First-principles data

crystal; symmetry; method; formation energy [eV/atom]
Ag₆Ba₅C₃₂; P3̄1m, No. 162; r2SCAN+rVV10; -0.09
Al₇BeAg₈O₁₆; R3̄m, No. 166; r²SCAN; -2.05
HfCu₂I₆; P1̄, No. 2; r2SCAN+rVV10; -0.62
Bi₃₃GaIn₃₄O; P1, No. 1; r²SCAN; -0.05
RbErO2; R-3m; r²SCAN; -3.01
Ti₆Li₃B₁₄; R3̄m, No. 166; r²SCAN; -0.91
TaV13S26; P-3; r²SCAN; -1.08
AgK₇Si₄O₁₂; Pm, No. 6; r²SCAN; -2.39
AlFe₆Sb₃; P6₃/m, No. 176; r²SCAN; 0.06
Pb₂Zr₃C₂; R3̄m, No. 166; r2SCAN+rVV10; -0.71
Li2Ni23O24; P2/m; r2SCAN+U; -1.25
PbPd₅Mn₂; C2/m, No. 12; r²SCAN; -0.41
ZnCuLiSiS₄; Pc, No. 7; r²SCAN; -0.92
Sc₄GeSe₃; I4/mmm, No. 139; r2SCAN+rVV10; -1.69
AlSr₃N₃; Cmce, No. 64; r2SCAN+rVV10; -1.02
Al₃Ni₂Si; P3̄m1, No. 164; r²SCAN; -0.33